Computed values

Formula; Case; Functional; Remark; Result
amorphous SiO2; one CO2 molecule, at one cell's bottleneck, in a ring of 8 Si and 8 O atoms, centred 2.31 Å from the nearest atom of the undisturbed glass, closest contact C to O 2.62 Å; transition-state theory on r2SCAN+rVV10; "not checked against measurements; a learned potential made the glass; may hold only below about 10^4 Pa; uncertain by an order of magnitude or more; a real film may be far more permeable"; log10 of the permeability in mol/(m s Pa) (that cell's, dilute gas, 25 °C) -28.3
OSG (SiCOH) with one methyl group per Si atom (modeled as Si₂₂C₂₂O₃₃H₆₆); one CO2 molecule; transition-state theory on PBE0-D3(BJ) on r2SCAN+rVV10 geometries; "not checked against measurements; the glass is a bond-switching model; uncertain by an order of magnitude or more; a real film may be far more permeable; in some cells a lower path may be missing, or one of the path's saddles is unconfirmed, so the barrier may be too low, or the gas only turns or shifts at the saddle"; "log10 of the permeability in mol/(m s Pa) (dilute gas, 25 °C, median over 5 cells) -17.3; log10 of the permeability in mol/(m s Pa) (dilute gas, 200 °C, median over 5 cells) -16.3; log10 of the permeability in mol/(m s Pa) (dilute gas, 400 °C, median over 5 cells) -15.8"
amorphous Al2O3; one N2 molecule; transition-state theory on PBE0-D3(BJ) on r2SCAN+rVV10 geometries; "not checked against measurements; a learned potential made the glass; for the intact gas, which may also react with the glass; uncertain by an order of magnitude or more; a real film may be far more permeable; in some cells a lower path may be missing, or the gas is partly an ion, which semilocal DFT favours, or one of the path's saddles is unconfirmed, so the barrier may be too low, or the gas only turns or shifts at the saddle"; "log10 of the permeability in mol/(m s Pa) (dilute gas, 25 °C, median over 5 cells) -105.0; log10 of the permeability in mol/(m s Pa) (dilute gas, 200 °C, median over 5 cells) -71.9; log10 of the permeability in mol/(m s Pa) (dilute gas, 400 °C, median over 5 cells) -55.1"
HfAl₂O₅ in the amorphous state; one H2O molecule; transition-state theory on r2SCAN on r2SCAN+rVV10 geometries; "not checked against measurements; a learned potential made the glass; for the intact gas, which may also react with the glass; may be too low, as a cell with no path isn't counted; uncertain by an order of magnitude or more; a real film may be far more permeable; in some cells the gas reacts beyond the saddle"; "log10 of the permeability in mol/(m s Pa) (dilute gas, 200 °C, median over 2 cells) -37.3; log10 of the permeability in mol/(m s Pa) (dilute gas, 400 °C, median over 2 cells) -31.1"